Computed values

GaK3Sb2 in Ibam / r²SCAN+rVV10 / Sb quadrupolar coupling constant CQ (absolute value) 317 MHz / highest nuclear quadrupole resonance frequency of antimony 92.0 MHz
Ga7NiSr2 in P-4m2 / DFT (r2SCAN) / electronic density of states at the Fermi level N(EF) 0.36 per eV per atom
Mn3GeC in I4/mcm / DFT (r2SCAN) / plasma energy ħω_p 1.95 eV / √⟨v_F²⟩ 2.50 ×10⁵ m/s / product of electrical resistivity ρ and carrier mean free path λ 39.3 ×10⁻¹⁶ Ω m² / minimum plasma frequency 1.74 eV / maximum plasma energy ħω_p 2.04 eV / ρ0λ along the best axis 38.7 ×10⁻¹⁶ Ω m²
C32H28N2O6S2 in P-1 / r²SCAN+rVV10 / calculated Eg^dir 2.45 eV